DFT results

| compound | space group | theory | result |
|---|---|---|---|
| tetragonal NdTeF | P4/nmm, tetragonal | r2SCAN meta-GGA | phonon cutoff frequency 365 cm-1; maximum ω_LO(Γ) 364 cm-1; centroid of the phonon DOS 148 cm-1; Debye temperature from the mean phonon frequency 284 K; largest gap in the phonon spectrum 0 cm-1; ZPE 27.6 meV per atom |
| triclinic MoYBa2O6 | P-1, triclinic | r²SCAN+U | phonon cutoff frequency 798 cm-1; centroid of the phonon DOS 278 cm-1; Debye temperature from the mean phonon frequency 534 K; largest gap in the phonon spectrum 83 cm-1; ZPE 51.8 meV per atom; heat capacity per unit mass at constant volume and 298 K 0.375 kJ/(kg K) |
| tetragonal HfMnSr2O6 | I4/m, tetragonal | r²SCAN+U | phonon cutoff frequency 829 cm-1; centroid of the phonon DOS 326 cm-1; Debye temperature from the mean phonon frequency 625 K; largest gap in the phonon spectrum 105 cm-1; ZPE 60.6 meV per atom; heat capacity per unit mass at constant volume and 298 K 0.392 kJ/(kg K) |
| smirnite (Bi2O5Te) | - | r²SCAN+rVV10 | phonon cutoff frequency 767 cm-1; maximum ω_LO(Γ) 767 cm-1; centroid of the phonon DOS 280 cm-1; Debye temperature from the mean phonon frequency 538 K; largest gap in the phonon spectrum 30 cm-1; ZPE 52.1 meV per atom |
| orthorhombic ordered Cd0.25Zn0.75O | Pmn21, orthorhombic | r2SCAN meta-GGA | phonon cutoff frequency 556 cm-1; maximum ω_LO(Γ) 553 cm-1; centroid of the phonon DOS 301 cm-1; Debye temperature from the mean phonon frequency 577 K; largest gap in the phonon spectrum 101 cm-1; ZPE 56.0 meV per atom |
| La3Cu4P4O2 | I4/mmm | r2SCAN meta-GGA | phonon cutoff frequency 530 cm-1; centroid of the phonon DOS 202 cm-1; Debye temperature from the mean phonon frequency 387 K; largest gap in the phonon spectrum 22 cm-1; ZPE 37.5 meV per atom; heat capacity per unit mass at constant volume and 298 K 0.356 kJ/(kg K) |
| orthorhombic uranium(VI) oxide (UO3) | P212121, orthorhombic | r2SCAN meta-GGA | phonon cutoff frequency 879 cm-1; maximum ω_LO(Γ) 879 cm-1; centroid of the phonon DOS 328 cm-1; Debye temperature from the mean phonon frequency 629 K; largest gap in the phonon spectrum 10 cm-1; ZPE 61.0 meV per atom |
| tetragonal MoIn2O6 | P42/mnm, tetragonal | r2SCAN meta-GGA | phonon cutoff frequency 813 cm-1; centroid of the phonon DOS 347 cm-1; Debye temperature from the mean phonon frequency 666 K; largest gap in the phonon spectrum 35 cm-1; ZPE 64.6 meV per atom; heat capacity per unit mass at constant volume and 298 K 0.412 kJ/(kg K) |
| NaPrO2 | I41/amd | r2SCAN meta-GGA | phonon cutoff frequency 573 cm-1; maximum ω_LO(Γ) 568 cm-1; centroid of the phonon DOS 252 cm-1; Debye temperature from the mean phonon frequency 483 K; largest gap in the phonon spectrum 0 cm-1; ZPE 46.8 meV per atom |
| orthorhombic BaBiSe2O6Cl | Cmc21, orthorhombic | r2SCAN meta-GGA | phonon cutoff frequency 826 cm-1; maximum ω_LO(Γ) 826 cm-1 |
| tetragonal Cr2AgYO8 | I-4, tetragonal | r2SCAN meta-GGA | phonon cutoff frequency 963 cm-1; maximum ω_LO(Γ) 949 cm-1; centroid of the phonon DOS 382 cm-1; Debye temperature from the mean phonon frequency 734 K; largest gap in the phonon spectrum 370 cm-1; ZPE 71.1 meV per atom |
| monoclinic AlC4N2H4Br3 | C2/c, monoclinic | r²SCAN+rVV10 | phonon cutoff frequency 3211 cm-1; centroid of the phonon DOS 881 cm-1; Debye temperature from the mean phonon frequency 1691 K; largest gap in the phonon spectrum 1549 cm-1; ZPE 163.9 meV per atom; heat capacity per unit mass at constant volume and 298 K 0.507 kJ/(kg K) |